Within HSE06, the (1 0 0) surface plane of monoclinic BaSrRhO$_3$ (No. 12) (6.5 Å thick film) is found to have a workfunction of 2.6 eV.
Within PBEsol, the (11-20) surface plane of trigonal RuRhCoAl$_3$ (No. 156) (8.3 Å thick film) is found to have a workfunction of 4.9 eV.
The (1 0 0) surface plane of monoclinic ordered PdGe$_{0.5}$Si$_{0.5}$ (No. 4) (9.8 Å thick film) was studied in HSE06, where its workfunction equals 4.5 eV.
The (1 1 0) surface plane of tetragonal Zr$_4$Mn (No. 87) (11.0 Å thick film) was studied in HSE06, where its workfunction equals 3.6 eV.
Within v2-sregTM, the (10-10) surface of Ca3PtGa3Sn2 (P-62m) (6.2 Å film) is found to have a workfunction of 3.6 eV.
A (101)-cut slab of Sr$_2$Ag$_2$In (slab thickness of about 9 Å, indexed in the ordered cell, Sr atoms nearest the surface replaced with Ba) was studied in rev-vdW-DF2, where its workfunction equals 2.6 eV.
Within HSE06, the (0 1 0) surface plane of η-AuSn$_4$ (No. 68) (5.9 Å thick film) is found to have a workfunction of 3.7 eV.
The (010) surface of Sc3Ru2Co (Cmmm) (19.9 Å film) was studied in LDA, where its workfunction equals 4.5 eV.
Within v2-sregTM, the (1 0 0) surface plane of tetragonal Ca$_2$Pd$_2$Bi (No. 127) (11.6 Å thick film) is found to have a workfunction of 3.0 eV.
The (1 0 0) surface plane of tetragonal Mg$_2$ZrRh (No. 139) (8.6 Å thick film) was studied in HISS, where its workfunction equals 3.7 eV.
Within HSE06, a (100)-cut slab of IrNi$_4$ (thickness ≈ 8 Å, indexed as {310} in the underlying cubic cell, Cu substituted for the outermost Ni) (remark: doubtful) is found to have a workfunction of 4.5 eV.
Within LDA, the (0 0 1) surface plane of orthorhombic BaCuSn$_2$ (No. 63) (9.2 Å thick film) is found to have a workfunction of 3.9 eV.
The (100) surface of CaRuCuSi2 (I-4m2) (9.9 Å film) was studied in HSE06, where its workfunction equals 4.0 eV.
The (1 1 0) surface plane of tetragonal Rh$_2$CuAl$_3$ (No. 123) (8.3 Å thick film) was studied in HSE06, where its workfunction equals 4.7 eV.
Within PBEsol, the (1 1 0) surface plane of tetragonal Sc$_5$ZrIn$_4$ (No. 123) (7.0 Å thick film) is found to have a workfunction of 3.8 eV.
Within r2SCAN, the (1 0 0) surface plane of monoclinic La$_2$AlSi (No. 11) (17.5 Å thick film) is found to have a workfunction of 3.5 eV.
A (001)-cut slab of Ti$_3$In (~10 Å thick ({10-10} of the parent hexagonal lattice), outermost In replaced by Ga) was studied in HSE06, where its workfunction equals 4.1 eV.
Within r2SCAN+rVV10, the (11-20) surface plane of rhombohedral Pd$_2$Te$_3$ (No. 166) (8.1 Å thick film) is found to have a workfunction of 4.8 eV.
Within vdW-DF-C09, the (100) surface of Ta3Ni4 (I4/mmm) (7.8 Å film) is found to have a workfunction of 3.6 eV.
Within TM, the (100) surface of Y2Rh2Au (P4/mbm) (7.1 Å film) is found to have a workfunction of 3.3 eV.
Within PBEsol, the (0 1 0) surface plane of monoclinic Ag$_2$GaS$_3$ (No. 9) (12.0 Å thick film) is found to have a workfunction of 6.0 eV.
Within r2SCAN+SOC, the (10-10) surface plane of hexagonal Zr$_2$V$_3$Pt (No. 194) (4.4 Å thick film) is found to have a workfunction of 3.4 eV.
The (1 1 0) surface plane of tetragonal Ta$_4$Rh$_5$In (No. 123) (4.1 Å thick film) was studied in r2SCAN, where its workfunction equals 4.3 eV.
Within optB88-vdW, the (10-10) surface plane of hexagonal Ta$_2$RuAl$_3$ (No. 194) (13.3 Å thick film) is found to have a workfunction of 4.0 eV.